With DFT-PBEsol, we obtain for substitutional tin on the aluminum site (Sn_{Al}) (next to 4 Rh and 4 Ru) in tetragonal intermetallic Ru3RhAl4 [P4/mmm] (1 in 16) a substitution energy E_sub of 1.31 eV.
With DFT-r2SCAN, we obtain for Ta3Pt5 [Cmmm] a density of states within about 0.4 eV of the Fermi energy of 0.628 states/eV per atom.
With v2-sregTM, we obtain for a (110) film of Sc2NiGa (about 9 Å thick (on the ordered crystal's own axes), with Pd for the outermost Ni) a density of states within about 0.2 eV of the Fermi energy of 0.753 states/eV per atom.
Calculations on a thin film exposing the (101) face of intermetallic Mg5PdAg4 (about 13 Å thick ({510} on the underlying cubic axes)) with DFT-PBEsol yield a lattice constant a of 3.237 Å, a cell parameter along the b axis of 16.77 Å, an average nearest-neighbor distance of 2.766 Å and a vertical distance between the top and bottom atoms of 11.89 Å.
With DFT-PBEsol, we obtain for the (1 0 0) orthorhombic InGa2N2As surface [Imm2] (5.2 Å film) a surface formation energy of 0.91 J m-2.
Calculations on cubic nickel antimonide NiSb2 [Pa-3] with DFT-PBEsol (remark: without LO-TO splitting) yield a highest optical phonon frequency at Γ of 231 cm⁻¹.
With GAM, we obtain for the (1 0 0) orthorhombic tantalum gallium carbide Ta4Ga2C surface [Pbam] (7.2 Å film) an electron work function of 4.22 eV.
Calculations on rhombohedral cadmium aluminum indium oxide Cd2Al3InO8 [R-3m] with DFT-HSE06 yield a compression modulus of 177 GPa.
Calculations on Mg3La4Zn [P4/mmm] with r2SCAN+D3(BJ)+SOC yield a density of states within about 0.4 eV of the Fermi energy of 0.959 states/eV per atom.
With DFT-PBEsol, we obtain for a neutral germanium monovacancy (V_{Ge}) in cristobalite-type GeO2 [P41212] (24-atom cell, O-rich) a ΔEf of 6.48 eV.
Calculations on monoclinic Pb8Sn2Se6Te3S [Pm] with DFT-r2SCAN (remark: doubtful: the gap is so narrow that the bands may be inverted) yield a harmonic average of the effective mass of holes over crystal directions of 0.090 m₀.
Calculations on monoclinic magnesium molybdenum fluoride MgMoF5 [C2/c] with AK13 (remark: not the ground state) yield a largest on-site spin moment of 2.755 Bohr magnetons.
With MS0, we obtain for the (1 0 0) orthorhombic Sn2Ge3C surface [Imm2] (9.7 Å film) (remark: doubtful: the gap is so narrow that the bands may be crossed or inverted) a calculated minimum direct energy gap of 0.140 eV.
Calculations on rhombohedral cobalt nickel vanadium sulfide Co4NiVS8 [R3m] with DFT (LDA) yield a density of states within about 0.4 eV of the Fermi energy of 0.532 states/eV per atom and a largest on-site spin moment of 0.000 Bohr magnetons.
With evGW0@r2SCAN, we obtain for monoclinic Ga8P3As5 [P2] (remark: doubtful: the step to a band edge, which was taken from another method's bands, may not hold here) a calculated largest Eg near the Fermi energy of 1.606 eV and a calculated E_gap (HOMO-LUMO) of 1.606 eV.
With DFT-r2SCAN, we obtain for orthorhombic intermetallic WMoRuIr [Pmmm] a lattice constant a of 3.856 Å, a cell parameter along the b axis of 3.904 Å and a lattice constant c of 3.913 Å.